r²SCAN gives Ca<sub>5</sub>Mg<sub>3</sub>C<sub>16</sub> (Fmmm) (remark: doubtful: the cell and its end members may not have kept one structure) an energy of mixing from MgC2 and CaC2 in the P42/mnm structure of 15.24 meV/atom.